Simulation summary

formula; symmetry; functional; result
Y2Pt3ZnSn4; P-4m2; r2SCAN; "average volume of yttrium atoms by Bader partitioning 17.2 Å³; average volume of platinum atoms by Bader partitioning 26.8 Å³; average volume of zinc atoms by Bader partitioning 15.7 Å³; average volume of tin atoms by Bader partitioning 21.2 Å³"
C21H14N4; P-1; r²SCAN+rVV10; "⟨q_Bader⟩(C) 0.19 e; ⟨q_Bader⟩(H) 0.07 e; ⟨q_Bader⟩(N) -1.22 e"